Computed values

PBE0-D3(BJ)/SMD//B3LYP-D4 run on Si–C bond-breaking reaction of SiF3-CH(SiH3)2 (a cluster modeling SiC or SiCO) with HF2⁻ in water, extra explicit waters: 3, etchant: 1 M, mechanism: associative (remark: this method missed its lab check) finished: Gibbs energy of the reactant complex relative to the separated reactants (25 °C) = 28.0 kJ/mol, Gibbs energy of the first transition state relative to the separated reactants (Si-F forms, 25 °C) = 35.4 kJ/mol, Gibbs energy of the first intermediate relative to the separated reactants (adduct, 25 °C) = -4.2 kJ/mol, Gibbs energy of the second transition state relative to the separated reactants (Si-F forms and H transfer, 25 °C) = 29.0 kJ/mol, Gibbs energy of the second intermediate relative to the separated reactants (adduct, 25 °C) = 22.0 kJ/mol, Gibbs energy of the third transition state relative to the separated reactants (Si-C breaks and 3 H transfers, 25 °C) = 102.2 kJ/mol
DLPNO-CCSD(T)/CBS//B3LYP-D4 plus ωB97M-V/SMD solvation run on Si-H bond cleavage in Si(GeH3)(OH)2-H (SiGe cluster model) by aqueous HF, extra explicit waters: 3, etchant: 1 M, mechanism: associative (remark: this method missed its lab check) finished: Gibbs energy of the reactant complex relative to the separated reactants (25 °C) = 22.8 kJ/mol, Gibbs energy of the first transition state relative to the separated reactants (Si-F forms and 2 H transfers, 25 °C) = 64.0 kJ/mol, Gibbs energy of the intermediate relative to the separated reactants (adduct, 25 °C) = 56.4 kJ/mol, Gibbs energy of the second transition state relative to the separated reactants (Si-H breaks and H transfer, 25 °C) = 75.8 kJ/mol, Gibbs energy of the product complex relative to the separated reactants (25 °C) = -93.2 kJ/mol
r²SCAN-D4/SMD//B3LYP-D4 run on attack of aqueous OH⁻ on the SiGeSn cluster model Si(SiH3)(SnH3)(OH)-SiH3 with cleavage of the Si–Si bond, extra explicit waters: 3, etchant: 1 M, mechanism: associative (remark: this method missed its lab check) finished: Gibbs energy of the reactant complex relative to the separated reactants (25 °C) = -23.8 kJ/mol, Gibbs energy of the first transition state relative to the separated reactants (Si-O forms and H transfer, 25 °C) = 29.0 kJ/mol, Gibbs energy of the first intermediate relative to the separated reactants (adduct, 25 °C) = 28.6 kJ/mol, Gibbs energy of the second intermediate relative to the separated reactants (with the bond broken and a new group on the center, 25 °C) = 5.1 kJ/mol, Gibbs energy of the third transition state relative to the separated reactants (H transfer, 25 °C) = -1.4 kJ/mol, Gibbs energy of the product complex relative to the separated reactants (25 °C) = -90.5 kJ/mol
r²SCAN-D4/SMD//B3LYP-D4 run on Si-Ge bond breaking by HF2⁻(aq) in SiGe modeled as a SiH(GeH3)F-GeH3 cluster, extra explicit waters: 3, etchant: 1 M, mechanism: associative (remark: this method missed its lab check) finished: Gibbs energy of the reactant complex relative to the separated reactants (25 °C) = 23.1 kJ/mol, Gibbs energy of the first intermediate relative to the separated reactants (adduct, 25 °C) = 15.9 kJ/mol, Gibbs energy of the second intermediate relative to the separated reactants (with the bond broken and a new group on the center, 25 °C) = 42.4 kJ/mol, Gibbs energy of the third transition state relative to the separated reactants (Si-F forms and H transfer, 25 °C) = 41.3 kJ/mol, Gibbs energy of the third intermediate relative to the separated reactants (with the bond broken and a new group on the center, 25 °C) = 27.1 kJ/mol, Gibbs energy of the fourth transition state relative to the separated reactants (2 H transfers, 25 °C) = 23.9 kJ/mol
ωB97M-V/C-PCM//B3LYP-D4 run on aqueous cleavage of the Ga-O bond of Ga(OH)2(H2O)-OSn(OH)3 (a cluster model of an oxide of In, Ga, Zn or Sn, such as IGZO or ITO) by F⁻, 3 additional explicit H₂O, etchant at 1 mol L⁻¹, path starting with binding of the new group at the metal center (remark: this method missed its lab check; includes the metal's uptake of water; the metal may hold too few waters; forms with a further bridge, which can be much lower, were left out) finished: Gibbs energy of the reactant complex relative to the separated reactants (25 °C) = -85.5 kJ/mol, Gibbs energy of the first transition state relative to the separated reactants (Ga-F forms and H transfer, 25 °C) = -70.3 kJ/mol, Gibbs energy of the intermediate relative to the separated reactants (with the bond whole and a new group other than water on the metal, 25 °C) = -105.3 kJ/mol, Gibbs energy of the second transition state relative to the separated reactants (Ga-O breaks, 25 °C) = -85.2 kJ/mol, Gibbs energy of the product complex relative to the separated reactants (25 °C) = -80.9 kJ/mol
PBE0-D3(BJ)/SMD//B3LYP-D4 run on the aqueous cleavage of the Si-N bond of Si(NHSiH3)2(NH2)-NH2 (a cluster model of silicon nitride) by H3PO4, 3 further explicit waters, etchant at 1 mol/L, associative path (remark: this method missed its lab check) finished: Gibbs energy of the reactant complex relative to the separated reactants (25 °C) = -15.1 kJ/mol, Gibbs energy of the first transition state relative to the separated reactants (Si-O forms and H transfer, 25 °C) = 12.6 kJ/mol, Gibbs energy of the intermediate relative to the separated reactants (adduct, 25 °C) = -54.3 kJ/mol, Gibbs energy of the second transition state relative to the separated reactants (Si-N breaks, 25 °C) = -35.5 kJ/mol, Gibbs energy of the product complex relative to the separated reactants (25 °C) = -111.5 kJ/mol
ωB97M-V/C-PCM//B3LYP-D4 run on splitting of the silicon model compound Si(SiH3)F2-SiH3 at the Si-Si bond by the H2F3⁻ anion in water, extra explicit waters: 3, etchant: 1 M, mechanism: associative (remark: this method missed its lab check) finished: Gibbs energy of the reactant complex relative to the separated reactants (25 °C) = 19.5 kJ/mol, Gibbs energy of the first intermediate relative to the separated reactants (adduct, 25 °C) = 3.8 kJ/mol, Gibbs energy of the second intermediate relative to the separated reactants (with the bond broken and a new group on the center, 25 °C) = 67.5 kJ/mol, Gibbs energy of the third transition state relative to the separated reactants (Si-F forms and 3 H transfers, 25 °C) = 66.2 kJ/mol, Gibbs energy of the product complex relative to the separated reactants (25 °C) = -125.6 kJ/mol
ωB97M-V/SMD//B3LYP-D4 run on aqueous cleavage of the Si-Si bond of SiH(OSiH3)2-SiH3 (a cluster model of silicon's native oxide) by F⁻, extra explicit waters: 3, etchant: 1 M, mechanism: associative (remark: this method missed its lab check) finished: Gibbs energy of the reactant complex relative to the separated reactants (25 °C) = 30.5 kJ/mol, Gibbs energy of the first transition state relative to the separated reactants (Si-F forms, 25 °C) = 39.7 kJ/mol, Gibbs energy of the first intermediate relative to the separated reactants (adduct, 25 °C) = 22.0 kJ/mol, Gibbs energy of the second intermediate relative to the separated reactants (with the bond broken and a new group on the center, 25 °C) = 35.2 kJ/mol, Gibbs energy of the third transition state relative to the separated reactants (Si-O forms, 25 °C) = 48.7 kJ/mol, Gibbs energy of the third intermediate relative to the separated reactants (with the bond broken and a new group on the center, 25 °C) = 46.8 kJ/mol
ωB97M-V/SMD//B3LYP-D4 run on aqueous-phase reaction of F⁻ with GeH(SiH3)F-H (SiGe cluster model) that breaks the Ge-H bond, extra explicit waters: 3, etchant: 1 M, mechanism: associative (remark: this method missed its lab check) finished: Gibbs energy of the reactant complex relative to the separated reactants (25 °C) = 34.3 kJ/mol, Gibbs energy of the first transition state relative to the separated reactants (Ge-O forms and 2 H transfers, 25 °C) = 64.5 kJ/mol, Gibbs energy of the intermediate relative to the separated reactants (adduct, 25 °C) = 36.8 kJ/mol, Gibbs energy of the second transition state relative to the separated reactants (Ge-F forms, Ge-H breaks and 2 H transfers, 25 °C) = 146.0 kJ/mol, Gibbs energy of the product complex relative to the separated reactants (25 °C) = -5.6 kJ/mol
ωB97M-V/C-PCM//B3LYP-D4 run on the aqueous cleavage of the Ge-Si bond of Ge(OH)3-SiH3 (a cluster model of SiGe) by HF2⁻, 3 further explicit waters, etchant at 1 mol/L, associative path (remark: this method missed its lab check) finished: Gibbs energy of the reactant complex relative to the separated reactants (25 °C) = 8.2 kJ/mol, Gibbs energy of the first transition state relative to the separated reactants (Ge-F forms, 25 °C) = 37.4 kJ/mol, Gibbs energy of the first intermediate relative to the separated reactants (adduct, 25 °C) = 15.9 kJ/mol, Gibbs energy of the second transition state relative to the separated reactants (Ge-Si breaks, 25 °C) = 141.7 kJ/mol, Gibbs energy of the second intermediate relative to the separated reactants (with the bond broken and a new group on the center, 25 °C) = 136.4 kJ/mol, Gibbs energy of the third transition state relative to the separated reactants (2 H transfers, 25 °C) = 156.8 kJ/mol
ωB97M-V/SMD//B3LYP-D4 run on aqueous cleavage of the Si-O bond of Si(OH)2F-OSiH3 (a cluster model of SiO2) by water (helped by acetic acid), extra explicit waters: 3, etchant: 1 M, mechanism: associative (remark: this method missed its lab check) finished: Gibbs energy of the reactant complex relative to the separated reactants (25 °C) = 9.9 kJ/mol, Gibbs energy of the first transition state relative to the separated reactants (Si-O forms, 25 °C) = 36.0 kJ/mol, Gibbs energy of the first intermediate relative to the separated reactants (adduct, 25 °C) = 32.9 kJ/mol, Gibbs energy of the second transition state relative to the separated reactants (2 H transfers, 25 °C) = 52.0 kJ/mol, Gibbs energy of the second intermediate relative to the separated reactants (adduct, 25 °C) = 50.8 kJ/mol, Gibbs energy of the third intermediate relative to the separated reactants (adduct, 25 °C) = 51.8 kJ/mol
PBE0-D3(BJ)/SMD//B3LYP-D4 run on Ga-P hydrolysis step in acidic wet etching of GaP (modeled by the Ga(OH)2(H2O)-PH2 cluster) with aqueous H3O⁺, microsolvated by 2 additional H2O, c(etchant) = 1 mol/L, bond hydrolysis (remark: this method missed its lab check; includes the metal's uptake of water; the metal may hold too few waters) finished: Gibbs energy of the reactant complex relative to the separated reactants (25 °C) = -34.0 kJ/mol, Gibbs energy of the first transition state relative to the separated reactants (3 H transfers, 25 °C) = 24.7 kJ/mol, Gibbs energy of the product complex relative to the separated reactants (25 °C) = -16.6 kJ/mol
ωB97M-V/C-PCM//B3LYP-D4 run on the aqueous cleavage of the In-O bond of In(OH)2(H2O)-OIn(OH)2(H2O) (a cluster model of In2O3) by HO2⁻ (keeping its O-O bond), 3 further explicit waters, etchant at 1 mol/L, a path on which the metal first binds the new group (remark: this method missed its lab check; includes the metal's uptake of water; the metal may hold too few waters; forms with a further bridge, which can be much lower, were left out) finished: Gibbs energy of the reactant complex relative to the separated reactants (25 °C) = -94.7 kJ/mol, Gibbs energy of the first intermediate relative to the separated reactants (with the bond whole and a new group other than water on the metal, 25 °C) = -94.6 kJ/mol, Gibbs energy of the second transition state relative to the separated reactants (2 H transfers, 25 °C) = -86.3 kJ/mol, Gibbs energy of the second intermediate relative to the separated reactants (with the bond whole and a new group other than water on the metal, 25 °C) = -104.6 kJ/mol, Gibbs energy of the third transition state relative to the separated reactants (In-O breaks, 25 °C) = -58.5 kJ/mol, Gibbs energy of the product complex relative to the separated reactants (25 °C) = -64.7 kJ/mol
DLPNO-CCSD(T)/CBS//B3LYP-D4 plus ωB97M-V/SMD solvation run on aqueous cleavage of the Si-H bond of SiH(SiH3)2-H (a cluster model of silicon) by HF2⁻ with NH4⁺, associative mechanism, 3 additional explicit waters, preformed etchant complex at 1 mol/L (remark: this method missed its lab check) finished: Gibbs energy of the reactant complex relative to the separated reactants (25 °C) = 31.6 kJ/mol, Gibbs energy of the first transition state relative to the separated reactants (Si-F forms and 2 H transfers, 25 °C) = 89.3 kJ/mol, Gibbs energy of the intermediate relative to the separated reactants (adduct, 25 °C) = 83.3 kJ/mol, Gibbs energy of the second transition state relative to the separated reactants (Si-H breaks and H transfer, 25 °C) = 94.5 kJ/mol, Gibbs energy of the product complex relative to the separated reactants (25 °C) = -30.6 kJ/mol
LC-ωPBE-D3(BJ)/SMD//B3LYP-D4 run on Y-O bond breaking by HF(aq) in Y2O3 modeled as an Y(OH)2(H2O)-OY(OH)2(H2O) cluster, 3 additional explicit H₂O, etchant at 1 mol L⁻¹, path starting with binding of the new group at the metal center (remark: this method missed its lab check; includes the metal's uptake of water; the metal may hold too few waters; forms with a further bridge, which can be much lower, were left out) finished: Gibbs energy of the reactant complex relative to the separated reactants (25 °C) = -95.0 kJ/mol, Gibbs energy of the first transition state relative to the separated reactants (Y-F forms, 25 °C) = -77.2 kJ/mol, Gibbs energy of the intermediate relative to the separated reactants (with the bond whole and a new group other than water on the metal, 25 °C) = -113.3 kJ/mol, Gibbs energy of the second transition state relative to the separated reactants (Y-O breaks, 25 °C) = -80.5 kJ/mol, Gibbs energy of the product complex relative to the separated reactants (25 °C) = -90.3 kJ/mol
LC-ωPBE-D3(BJ)/SMD//B3LYP-D4 run on aqueous-phase reaction of NH2O⁻ with GeH2(GeH3)-GeH3 (Ge cluster model) that breaks the Ge-Ge bond, 3 additional explicit water molecules, 1 M etchant, direct pathway without adduct formation (remark: this method missed its lab check) finished: Gibbs energy of the reactant complex relative to the separated reactants (25 °C) = 16.0 kJ/mol, Gibbs energy of the intermediate relative to the separated reactants (with the bond broken and a new group on the center, 25 °C) = 90.0 kJ/mol, Gibbs energy of the second transition state relative to the separated reactants (H transfer, 25 °C) = 127.8 kJ/mol, Gibbs energy of the product complex relative to the separated reactants (25 °C) = 39.5 kJ/mol